- Yb2MgS4 (space group Fd-3m), (111) surface, ending in half a plane of Yb over Mg: DFT (r2SCAN) displacement of surface ytterbium atoms away from the middle of the slab -0.15 Å